Relaxed structures from a DFT study of the ligand transfer F* + SiF2Cl2 → Cl* + SiF3Cl, which hands Cl to a top Zn atom (originally bonded to 4 F and 1 O) on fluorinated wurtzite ZnO(10-10), with 11.9 F per nm²

They can include metastable forms and reference structures, such as a clean host or a free molecule. Learned potentials proposed many of the starting structures, and made any amorphous part.

A slab (Cl2F34O48SiZn64), relaxed in r2SCAN+rVV10 with the first 72 atoms held:
149
Lattice="12.232 0 0 -5.4269 10.9622 0 0 0 30" pbc="T T F"
F 7.604 2.604 6
F 3.189 5.344 6
F -1.225 8.085 6
F 6.592 10.825 6
F 5.708 0.108 6.566
F 1.293 2.848 6.566
F 9.11 5.589 6.566
F 4.696 8.329 6.566
Zn 0.763 1.065 7.164
Zn 8.58 3.806 7.164
Zn 4.166 6.546 7.164
Zn -0.249 9.287 7.164
Zn 6.806 1.475 7.353
Zn 2.391 4.216 7.353
Zn -2.023 6.957 7.353
Zn 5.794 9.697 7.353
O 2.419 0.333 7.753
O 10.237 3.073 7.753
O 5.822 5.814 7.753
O 1.407 8.554 7.753
F 8.484 0.379 7.923
F 4.069 3.119 7.923
F -0.345 5.86 7.923
F 7.472 8.6 7.923
O 11.643 0.29 8.563
Zn 10.093 1.431 8.645
O 7.228 3.031 8.563
Zn 5.678 4.171 8.645
O 2.813 5.771 8.563
Zn 1.264 6.912 8.645
O -1.601 8.512 8.563
Zn -3.151 9.652 8.645
Zn 3.641 1.34 8.679
Zn -0.774 4.081 8.679
Zn 7.043 6.822 8.679
Zn 2.629 9.562 8.679
F 5.519 0.695 8.988
F 1.105 3.436 8.988
F 8.922 6.176 8.988
F 4.507 8.917 8.988
Zn 12.2 0.006 10.413
Zn 7.785 2.747 10.413
Zn 3.371 5.487 10.413
Zn -1.044 8.228 10.413
O 9.46 1.704 10.505
O 5.045 4.444 10.505
O 0.63 7.185 10.505
O -3.784 9.925 10.505
O 3.331 1.725 10.573
O -1.083 4.466 10.573
O 6.734 7.206 10.573
O 2.319 9.947 10.573
Zn 6.114 0.017 10.766
Zn 1.699 2.757 10.766
Zn -2.716 5.498 10.766
Zn 5.102 8.238 10.766
Zn 9.171 0.023 11.44
Zn 10.832 2.724 11.447
Zn 4.756 2.763 11.44
Zn 0.342 5.504 11.44
Zn 6.417 5.465 11.447
Zn -4.073 8.244 11.44
Zn 2.002 8.205 11.447
Zn -2.412 10.946 11.447
O 0.27 1.677 11.48
O 6.446 1.766 11.519
O 8.087 4.417 11.48
O 2.031 4.507 11.519
O -2.384 7.247 11.519
O 3.673 7.158 11.48
O -0.742 9.898 11.48
O 5.433 9.988 11.519
O 2.48 0.297 13.341
O 8.665 0.387 13.308
Zn 0.796 1.331 13.349
O 10.305 3.033 13.346
O 4.252 3.129 13.31
Zn 8.616 4.059 13.343
O 5.884 5.775 13.344
O -0.162 5.869 13.311
Zn 4.198 6.806 13.348
O 1.473 8.512 13.343
O 7.653 8.609 13.31
Zn -0.209 9.553 13.343
Zn 6.986 1.409 13.372
Zn 2.573 4.147 13.377
Zn -1.838 6.895 13.374
Zn 5.976 9.628 13.374
Zn 2.905 9.597 14.047
Zn 3.913 1.376 14.053
Zn -0.499 4.122 14.059
Zn 7.319 6.857 14.054
O 5.553 0.342 14.212
O 1.136 3.082 14.218
O 8.955 5.816 14.184
O 4.541 8.559 14.212
O 11.677 0.331 14.334
O 7.263 3.07 14.333
O 2.849 5.812 14.34
O -1.561 8.565 14.321
Zn 10.001 1.363 14.421
Zn 5.587 4.108 14.426
Zn 1.171 6.847 14.428
Zn -3.245 9.589 14.424
F 3.32 2.055 15.832
F -1.091 4.79 15.85
F 6.721 7.521 15.842
F 2.312 10.256 15.833
Zn 1.436 2.706 16.117
Zn 9.255 5.443 16.079
Zn 4.841 8.18 16.106
Zn 0.432 10.923 16.103
Zn 0.077 0.054 16.187
Zn 7.904 2.784 16.182
Zn 3.486 5.534 16.194
Zn -0.924 8.286 16.177
O 9.447 1.637 16.273
O 5.033 4.391 16.278
O 0.612 7.13 16.278
O -3.801 9.883 16.27
F -2.597 7.266 16.716
F 6.291 1.731 16.885
F 1.864 4.481 16.887
F 5.274 9.951 16.887
O 8.047 4.447 17.027
O 0.232 1.699 17.07
O 3.636 7.185 17.068
O -0.776 9.93 17.063
Zn 9.023 0.08 17.47
Zn 4.62 2.828 17.471
Zn 0.188 5.578 17.488
Zn 8.023 8.311 17.465
Zn 10.803 2.403 17.673
Zn 6.405 5.158 17.67
Zn 1.976 7.904 17.663
Zn -2.436 10.646 17.658
F 3.521 1.467 18.261
F -0.855 4.169 18.285
F 6.966 6.927 18.282
F 2.5 9.685 18.268
F 9.832 1.195 18.833
F 5.451 3.934 18.828
F 1.035 6.682 18.836
F -3.383 9.419 18.821
F -2.103 6.49 19.188
Cl 8.649 4.185 20.254
Si -2.403 5.779 20.569
F -3.181 6.82 21.442
Cl -0.677 5.299 21.458

A slab (Cl2F34O48SiZn64), relaxed in r2SCAN+rVV10 with the first 72 atoms held:
149
Lattice="12.232 0 0 -5.4269 10.9622 0 0 0 30" pbc="T T F"
F 7.604 2.604 6
F 3.189 5.344 6
F -1.225 8.085 6
F 6.592 10.825 6
F 5.708 0.108 6.566
F 1.293 2.848 6.566
F 9.11 5.589 6.566
F 4.696 8.329 6.566
Zn 0.763 1.065 7.164
Zn 8.58 3.806 7.164
Zn 4.166 6.546 7.164
Zn -0.249 9.287 7.164
Zn 6.806 1.475 7.353
Zn 2.391 4.216 7.353
Zn -2.023 6.957 7.353
Zn 5.794 9.697 7.353
O 2.419 0.333 7.753
O 10.237 3.073 7.753
O 5.822 5.814 7.753
O 1.407 8.554 7.753
F 8.484 0.379 7.923
F 4.069 3.119 7.923
F -0.345 5.86 7.923
F 7.472 8.6 7.923
O 11.643 0.29 8.563
Zn 10.093 1.431 8.645
O 7.228 3.031 8.563
Zn 5.678 4.171 8.645
O 2.813 5.771 8.563
Zn 1.264 6.912 8.645
O -1.601 8.512 8.563
Zn -3.151 9.652 8.645
Zn 3.641 1.34 8.679
Zn -0.774 4.081 8.679
Zn 7.043 6.822 8.679
Zn 2.629 9.562 8.679
F 5.519 0.695 8.988
F 1.105 3.436 8.988
F 8.922 6.176 8.988
F 4.507 8.917 8.988
Zn 12.2 0.006 10.413
Zn 7.785 2.747 10.413
Zn 3.371 5.487 10.413
Zn -1.044 8.228 10.413
O 9.46 1.704 10.505
O 5.045 4.444 10.505
O 0.63 7.185 10.505
O -3.784 9.925 10.505
O 3.331 1.725 10.573
O -1.083 4.466 10.573
O 6.734 7.206 10.573
O 2.319 9.947 10.573
Zn 6.114 0.017 10.766
Zn 1.699 2.757 10.766
Zn -2.716 5.498 10.766
Zn 5.102 8.238 10.766
Zn 9.171 0.023 11.44
Zn 10.832 2.724 11.447
Zn 4.756 2.763 11.44
Zn 0.342 5.504 11.44
Zn 6.417 5.465 11.447
Zn -4.073 8.244 11.44
Zn 2.002 8.205 11.447
Zn -2.412 10.946 11.447
O 0.27 1.677 11.48
O 6.446 1.766 11.519
O 8.087 4.417 11.48
O 2.031 4.507 11.519
O -2.384 7.247 11.519
O 3.673 7.158 11.48
O -0.742 9.898 11.48
O 5.433 9.988 11.519
O 2.48 0.298 13.339
O 8.663 0.387 13.308
Zn 0.796 1.33 13.348
O 10.299 3.035 13.342
O 4.253 3.132 13.309
Zn 8.613 4.064 13.345
O 5.884 5.775 13.342
O -0.163 5.872 13.308
Zn 4.198 6.806 13.348
O 1.471 8.514 13.343
O 7.653 8.613 13.305
Zn -0.211 9.549 13.345
Zn 6.985 1.408 13.376
Zn 2.573 4.15 13.378
Zn -1.842 6.89 13.376
Zn 5.974 9.629 13.376
Zn 3.914 1.379 14.048
Zn 7.316 6.861 14.047
Zn -0.502 4.122 14.052
Zn 2.906 9.596 14.05
O 5.55 0.34 14.214
O 1.133 3.083 14.214
O 8.95 5.819 14.204
O 4.541 8.559 14.212
O 11.674 0.335 14.333
O 7.263 3.073 14.338
O 2.853 5.811 14.344
O -1.567 8.56 14.327
Zn 9.997 1.367 14.42
Zn 5.585 4.111 14.43
Zn 1.175 6.845 14.425
Zn -3.246 9.592 14.417
F 3.312 2.048 15.828
F -1.1 4.799 15.829
F 6.732 7.551 15.822
F 2.304 10.265 15.83
Zn 1.428 2.709 16.111
Zn 9.243 5.442 16.098
Zn 4.847 8.174 16.109
Zn 0.421 10.923 16.109
Zn 0.076 0.056 16.186
Zn 7.893 2.792 16.19
Zn 3.503 5.531 16.201
Zn -0.934 8.283 16.18
O 9.439 1.644 16.269
O 5.046 4.388 16.282
O 0.606 7.134 16.269
O -3.8 9.883 16.262
F -2.574 7.237 16.822
F 6.282 1.731 16.888
F 1.867 4.481 16.882
F 5.268 9.954 16.88
O 0.228 1.702 17.068
O 8.067 4.433 17.081
O 3.621 7.193 17.057
O -0.787 9.927 17.068
Zn 9.018 0.077 17.46
Zn 4.598 2.829 17.456
Zn 0.19 5.575 17.471
Zn 8.01 8.321 17.464
Zn -2.451 10.658 17.645
Zn 10.794 2.408 17.66
Zn 1.963 7.91 17.651
Zn 6.428 5.129 17.755
F -0.885 4.185 18.246
F 6.896 6.967 18.249
F 3.504 1.468 18.257
F 2.486 9.689 18.262
F 9.837 1.186 18.821
F 5.372 3.935 18.84
F 1.004 6.7 18.824
F -3.418 9.451 18.817
Cl -2.171 6.655 19.948
F 7.72 4.886 20.026
Si 9.008 5.214 20.874
Cl 10.05 3.529 21.145
F 8.518 5.764 22.255

A slab (Cl2F34O48SiZn64), relaxed in r2SCAN+rVV10 with the first 72 atoms held:
149
Lattice="12.232 0 0 -5.4269 10.9622 0 0 0 30" pbc="T T F"
F 7.604 2.604 6
F 3.189 5.344 6
F -1.225 8.085 6
F 6.592 10.825 6
F 5.708 0.108 6.566
F 1.293 2.848 6.566
F 9.11 5.589 6.566
F 4.696 8.329 6.566
Zn 0.763 1.065 7.164
Zn 8.58 3.806 7.164
Zn 4.166 6.546 7.164
Zn -0.249 9.287 7.164
Zn 6.806 1.475 7.353
Zn 2.391 4.216 7.353
Zn -2.023 6.957 7.353
Zn 5.794 9.697 7.353
O 2.419 0.333 7.753
O 10.237 3.073 7.753
O 5.822 5.814 7.753
O 1.407 8.554 7.753
F 8.484 0.379 7.923
F 4.069 3.119 7.923
F -0.345 5.86 7.923
F 7.472 8.6 7.923
O 11.643 0.29 8.563
Zn 10.093 1.431 8.645
O 7.228 3.031 8.563
Zn 5.678 4.171 8.645
O 2.813 5.771 8.563
Zn 1.264 6.912 8.645
O -1.601 8.512 8.563
Zn -3.151 9.652 8.645
Zn 3.641 1.34 8.679
Zn -0.774 4.081 8.679
Zn 7.043 6.822 8.679
Zn 2.629 9.562 8.679
F 5.519 0.695 8.988
F 1.105 3.436 8.988
F 8.922 6.176 8.988
F 4.507 8.917 8.988
Zn 12.2 0.006 10.413
Zn 7.785 2.747 10.413
Zn 3.371 5.487 10.413
Zn -1.044 8.228 10.413
O 9.46 1.704 10.505
O 5.045 4.444 10.505
O 0.63 7.185 10.505
O -3.784 9.925 10.505
O 3.331 1.725 10.573
O -1.083 4.466 10.573
O 6.734 7.206 10.573
O 2.319 9.947 10.573
Zn 6.114 0.017 10.766
Zn 1.699 2.757 10.766
Zn -2.716 5.498 10.766
Zn 5.102 8.238 10.766
Zn 9.171 0.023 11.44
Zn 10.832 2.724 11.447
Zn 4.756 2.763 11.44
Zn 0.342 5.504 11.44
Zn 6.417 5.465 11.447
Zn -4.073 8.244 11.44
Zn 2.002 8.205 11.447
Zn -2.412 10.946 11.447
O 0.27 1.677 11.48
O 6.446 1.766 11.519
O 8.087 4.417 11.48
O 2.031 4.507 11.519
O -2.384 7.247 11.519
O 3.673 7.158 11.48
O -0.742 9.898 11.48
O 5.433 9.988 11.519
O 2.48 0.295 13.341
O 8.667 0.392 13.31
Zn 0.794 1.328 13.346
O 10.303 3.035 13.345
O 4.254 3.127 13.31
Zn 8.618 4.065 13.349
O 5.885 5.773 13.343
O -0.163 5.87 13.306
Zn 4.203 6.812 13.346
O 1.47 8.52 13.338
O 7.648 8.607 13.306
Zn -0.218 9.55 13.348
Zn 6.987 1.413 13.376
Zn 2.578 4.15 13.374
Zn -1.841 6.888 13.375
Zn 5.97 9.627 13.374
Zn 2.901 9.603 14.049
Zn 3.912 1.376 14.053
Zn -0.497 4.121 14.054
Zn 7.318 6.856 14.05
O 5.551 0.342 14.213
O 1.138 3.081 14.202
O 8.954 5.821 14.211
O 4.536 8.561 14.218
O 11.675 0.33 14.33
O 7.27 3.072 14.345
O 2.851 5.817 14.33
O -1.569 8.555 14.333
Zn 10.001 1.369 14.431
Zn 5.59 4.104 14.424
Zn 1.174 6.852 14.415
Zn -3.25 9.587 14.415
F 3.322 2.053 15.833
F -1.09 4.814 15.831
F 6.721 7.526 15.833
F 2.303 10.26 15.834
Zn 1.439 2.706 16.098
Zn 9.257 5.443 16.108
Zn 4.838 8.185 16.114
Zn 0.424 10.931 16.109
Zn 0.078 0.043 16.18
Zn 7.914 2.793 16.202
Zn 3.488 5.543 16.182
Zn -0.935 8.279 16.187
O 9.456 1.646 16.284
O 5.025 4.391 16.272
O 0.62 7.148 16.259
O -3.801 9.863 16.263
F 1.849 4.498 16.827
F 6.284 1.741 16.889
F -2.545 7.218 16.888
F 5.275 9.954 16.891
O 0.241 1.694 17.045
O 8.041 4.454 17.063
O 3.631 7.187 17.073
O -0.783 9.929 17.063
Zn 9.019 0.094 17.469
Zn 4.61 2.834 17.48
Zn 0.201 5.59 17.457
Zn 8.007 8.312 17.467
Zn 10.846 2.386 17.732
Zn 6.382 5.174 17.654
Zn 1.97 7.921 17.654
Zn -2.445 10.641 17.655
F 3.531 1.451 18.262
F -0.864 4.206 18.259
F 6.911 6.951 18.264
F 2.505 9.695 18.267
F 9.807 1.207 18.846
F 5.409 3.976 18.828
F 0.974 6.735 18.819
F -3.426 9.445 18.822
F 0.063 2.148 19.98
Cl 2.334 4.007 19.996
Si 0.758 3.186 20.941
Cl -0.57 4.558 21.536
F 1.28 2.38 22.177

A slab (Cl2F34O48SiZn64), relaxed in r2SCAN+rVV10 with the first 72 atoms held:
149
Lattice="12.232 0 0 -5.4269 10.9622 0 0 0 30" pbc="T T F"
F 7.604 2.604 6
F 3.189 5.344 6
F -1.225 8.085 6
F 6.592 10.825 6
F 5.708 0.108 6.566
F 1.293 2.848 6.566
F 9.11 5.589 6.566
F 4.696 8.329 6.566
Zn 0.763 1.065 7.164
Zn 8.58 3.806 7.164
Zn 4.166 6.546 7.164
Zn -0.249 9.287 7.164
Zn 6.806 1.475 7.353
Zn 2.391 4.216 7.353
Zn -2.023 6.957 7.353
Zn 5.794 9.697 7.353
O 2.419 0.333 7.753
O 10.237 3.073 7.753
O 5.822 5.814 7.753
O 1.407 8.554 7.753
F 8.484 0.379 7.923
F 4.069 3.119 7.923
F -0.345 5.86 7.923
F 7.472 8.6 7.923
O 11.643 0.29 8.563
Zn 10.093 1.431 8.645
O 7.228 3.031 8.563
Zn 5.678 4.171 8.645
O 2.813 5.771 8.563
Zn 1.264 6.912 8.645
O -1.601 8.512 8.563
Zn -3.151 9.652 8.645
Zn 3.641 1.34 8.679
Zn -0.774 4.081 8.679
Zn 7.043 6.822 8.679
Zn 2.629 9.562 8.679
F 5.519 0.695 8.988
F 1.105 3.436 8.988
F 8.922 6.176 8.988
F 4.507 8.917 8.988
Zn 12.2 0.006 10.413
Zn 7.785 2.747 10.413
Zn 3.371 5.487 10.413
Zn -1.044 8.228 10.413
O 9.46 1.704 10.505
O 5.045 4.444 10.505
O 0.63 7.185 10.505
O -3.784 9.925 10.505
O 3.331 1.725 10.573
O -1.083 4.466 10.573
O 6.734 7.206 10.573
O 2.319 9.947 10.573
Zn 6.114 0.017 10.766
Zn 1.699 2.757 10.766
Zn -2.716 5.498 10.766
Zn 5.102 8.238 10.766
Zn 9.171 0.023 11.44
Zn 10.832 2.724 11.447
Zn 4.756 2.763 11.44
Zn 0.342 5.504 11.44
Zn 6.417 5.465 11.447
Zn -4.073 8.244 11.44
Zn 2.002 8.205 11.447
Zn -2.412 10.946 11.447
O 0.27 1.677 11.48
O 6.446 1.766 11.519
O 8.087 4.417 11.48
O 2.031 4.507 11.519
O -2.384 7.247 11.519
O 3.673 7.158 11.48
O -0.742 9.898 11.48
O 5.433 9.988 11.519
O 2.484 0.294 13.346
O 8.663 0.388 13.312
Zn 0.796 1.32 13.342
O 10.298 3.028 13.346
O 4.25 3.127 13.313
Zn 8.613 4.063 13.349
O 5.897 5.771 13.347
O -0.162 5.869 13.312
Zn 4.216 6.807 13.339
O 1.466 8.521 13.338
O 7.658 8.603 13.31
Zn -0.214 9.556 13.348
Zn 6.982 1.404 13.376
Zn 2.576 4.156 13.373
Zn -1.839 6.888 13.373
Zn 5.984 9.629 13.371
Zn 2.906 9.594 14.045
Zn 3.906 1.385 14.071
Zn -0.503 4.118 14.053
Zn 7.342 6.843 14.052
O 5.544 0.343 14.222
O 1.137 3.078 14.181
O 8.976 5.807 14.222
O 4.546 8.563 14.198
O 11.676 0.331 14.335
O 7.259 3.069 14.333
O 2.855 5.828 14.316
O -1.57 8.557 14.327
Zn 9.998 1.365 14.43
Zn 5.584 4.105 14.431
Zn 1.175 6.852 14.418
Zn -3.245 9.589 14.423
F 6.743 7.524 15.825
F 2.301 10.235 15.835
F 3.298 2.046 15.862
F -1.07 4.744 15.861
Zn 1.416 2.727 16.078
Zn 9.288 5.425 16.127
Zn 4.864 8.179 16.085
Zn 0.421 10.927 16.116
Zn 0.094 0.053 16.185
Zn 7.885 2.796 16.192
Zn 3.477 5.554 16.176
Zn -0.94 8.285 16.176
O 9.42 1.635 16.283
O 4.999 4.386 16.274
O 0.625 7.171 16.264
O -3.796 9.869 16.278
F 1.784 4.553 16.726
F 6.27 1.74 16.881
F -2.551 7.22 16.868
F 5.283 9.95 16.865
O 0.205 1.726 17.022
O 7.999 4.469 17.019
O 3.646 7.204 17.047
O -0.776 9.918 17.073
Zn 9.022 0.058 17.455
Zn 4.595 2.837 17.49
Zn 0.234 5.653 17.493
Zn 8.005 8.296 17.467
Zn 1.999 7.957 17.633
Zn 10.778 2.365 17.677
Zn 6.359 5.18 17.654
Zn -2.438 10.612 17.68
F 3.583 1.405 18.293
F 6.88 6.959 18.261
F 2.472 9.718 18.284
Cl -1.161 4.371 18.741
F 9.911 1.074 18.833
F 5.432 3.952 18.832
F 1.111 6.743 18.836
F -3.403 9.393 18.832
F 2.431 3.686 19.136
Cl 1.01 1.341 20.253
Si 2.242 2.899 20.493
F 3.642 2.444 21.006
F 1.63 3.905 21.517

A slab (Cl2F34O48SiZn64), relaxed in r2SCAN+rVV10 with the first 72 atoms held:
149
Lattice="12.232 0 0 -5.4269 10.9622 0 0 0 30" pbc="T T F"
F 7.604 2.604 6
F 3.189 5.344 6
F -1.225 8.085 6
F 6.592 10.825 6
F 5.708 0.108 6.566
F 1.293 2.848 6.566
F 9.11 5.589 6.566
F 4.696 8.329 6.566
Zn 0.763 1.065 7.164
Zn 8.58 3.806 7.164
Zn 4.166 6.546 7.164
Zn -0.249 9.287 7.164
Zn 6.806 1.475 7.353
Zn 2.391 4.216 7.353
Zn -2.023 6.957 7.353
Zn 5.794 9.697 7.353
O 2.419 0.333 7.753
O 10.237 3.073 7.753
O 5.822 5.814 7.753
O 1.407 8.554 7.753
F 8.484 0.379 7.923
F 4.069 3.119 7.923
F -0.345 5.86 7.923
F 7.472 8.6 7.923
O 11.643 0.29 8.563
Zn 10.093 1.431 8.645
O 7.228 3.031 8.563
Zn 5.678 4.171 8.645
O 2.813 5.771 8.563
Zn 1.264 6.912 8.645
O -1.601 8.512 8.563
Zn -3.151 9.652 8.645
Zn 3.641 1.34 8.679
Zn -0.774 4.081 8.679
Zn 7.043 6.822 8.679
Zn 2.629 9.562 8.679
F 5.519 0.695 8.988
F 1.105 3.436 8.988
F 8.922 6.176 8.988
F 4.507 8.917 8.988
Zn 12.2 0.006 10.413
Zn 7.785 2.747 10.413
Zn 3.371 5.487 10.413
Zn -1.044 8.228 10.413
O 9.46 1.704 10.505
O 5.045 4.444 10.505
O 0.63 7.185 10.505
O -3.784 9.925 10.505
O 3.331 1.725 10.573
O -1.083 4.466 10.573
O 6.734 7.206 10.573
O 2.319 9.947 10.573
Zn 6.114 0.017 10.766
Zn 1.699 2.757 10.766
Zn -2.716 5.498 10.766
Zn 5.102 8.238 10.766
Zn 9.171 0.023 11.44
Zn 10.832 2.724 11.447
Zn 4.756 2.763 11.44
Zn 0.342 5.504 11.44
Zn 6.417 5.465 11.447
Zn -4.073 8.244 11.44
Zn 2.002 8.205 11.447
Zn -2.412 10.946 11.447
O 0.27 1.677 11.48
O 6.446 1.766 11.519
O 8.087 4.417 11.48
O 2.031 4.507 11.519
O -2.384 7.247 11.519
O 3.673 7.158 11.48
O -0.742 9.898 11.48
O 5.433 9.988 11.519
O 2.484 0.292 13.346
O 8.664 0.389 13.31
Zn 0.799 1.322 13.347
O 10.302 3.032 13.345
O 4.251 3.128 13.311
Zn 8.622 4.073 13.342
O 5.883 5.779 13.341
O -0.165 5.869 13.306
Zn 4.199 6.808 13.347
O 1.47 8.512 13.342
O 7.659 8.612 13.311
Zn -0.216 9.541 13.343
Zn 6.986 1.413 13.376
Zn 2.573 4.147 13.374
Zn -1.843 6.889 13.375
Zn 5.978 9.629 13.376
Zn -0.497 4.117 14.047
Zn 2.901 9.6 14.05
Zn 3.915 1.379 14.058
Zn 7.316 6.861 14.051
O 5.548 0.333 14.191
O 1.137 3.078 14.212
O 8.954 5.824 14.213
O 4.538 8.563 14.21
O 11.684 0.329 14.343
O 7.264 3.088 14.316
O 2.844 5.814 14.332
O -1.56 8.548 14.343
Zn 10.005 1.36 14.421
Zn 5.583 4.112 14.426
Zn 1.168 6.847 14.421
Zn -3.236 9.587 14.432
F 3.314 2.056 15.843
F -1.088 4.811 15.826
F 6.712 7.527 15.831
F 2.299 10.248 15.838
Zn 1.426 2.701 16.107
Zn 9.25 5.446 16.108
Zn 4.83 8.191 16.108
Zn 0.416 10.92 16.086
Zn 0.101 0.042 16.197
Zn 7.906 2.806 16.166
Zn 3.457 5.546 16.191
Zn -0.923 8.258 16.195
O 9.432 1.641 16.266
O 5.01 4.413 16.268
O 0.627 7.113 16.279
O -3.786 9.859 16.283
F 6.227 1.788 16.706
F 1.837 4.482 16.89
F -2.546 7.212 16.892
F 5.268 9.961 16.882
O 0.225 1.699 17.066
O 8.035 4.449 17.055
O 3.609 7.202 17.059
O -0.768 9.914 17.057
Zn 9.013 0.093 17.472
Zn 4.612 2.826 17.45
Zn 0.149 5.559 17.47
Zn 8.001 8.302 17.467
Zn 6.373 5.163 17.649
Zn 10.788 2.397 17.657
Zn 1.965 7.922 17.675
Zn -2.408 10.6 17.73
F -0.964 4.178 18.242
F 3.55 1.449 18.282
F 6.901 6.94 18.259
F 2.513 9.699 18.28
F 9.826 1.201 18.835
F 5.428 3.931 18.816
F -3.451 9.419 18.842
F 6.355 0.907 19.182
Cl 0.785 6.819 19.285
F -0.91 10.288 19.97
Si 5.692 0.25 20.447
F 1.331 10.314 21.149
Cl 5.018 1.668 21.672
